Calculated properties

Formula, Symmetry, Theory, Remark, Effective mass of electrons [m_e]
ZrBr4, P2/c, r2SCAN+D3(BJ), doubtful, 3.16